r2SCAN meta-GGA run on monoclinic Y3Fe2Co6Ni (space group C2/m), V_{Y}^{0} (16-fold site), 36-atom cell, from the pure elements finished: defect formation enthalpy ΔH_f = 1.66 eV
GGA-PBEsol run on MoRh5Ga4 (space group P4/mmm), (101) surface, 11.3 Å film finished: D(E) averaged from about 0.2 eV below to about 0.2 eV above E_F = 0.529 states/eV per atom
PET-OMAD-S (machine-learned potential) run on alpha-molybdenum diboride (space group P6/mmm), Na_{Mo}, 1 in 18 finished: ΔE_sub = 0.64 eV
HSE06 hybrid DFT run on Ag4Hg2Ge2PS7 (space group C2), middle pair finished: computed energy gap between occupied and unoccupied states = 0.000 eV